Calculated properties

| crystal | case | functional | remark | Ge-Cl distance at the transition state (a bond that the reaction forms) [Å] | Ge-H distance at the transition state (a bond that the reaction forms) [Å] | Cl-H distance at the transition state (a bond that the reaction breaks) [Å] | Ge-Ge distance at the transition state (a bond that the reaction breaks) [Å] | lower bound on the transition state's imaginary frequency [cm-1] |
|---|---|---|---|---|---|---|---|---|
| (2×1)-reconstructed Si0.5Ge0.5(100) surface with each dimer atom terminated by one chlorine atom | etch step (*Ge)(*Si)GeCl2 + HCl(g) → (*Si)GeCl3 + *GeH (HCl breaking the Ge-Ge back bond; once the site has reacted with 1 Cl2), at the Ge that starts bonded to Cl at 2.18, Cl at 2.27, Si at 2.44 and Ge at 2.52 Å, whose 2.52 Å bond breaks, 1.22 nm² cell | r2SCAN+rVV10 | includes the strain of a crowded layer; one random arrangement of the alloy | 2.57 | 2.58 | 1.31 | 3.62 | 224 |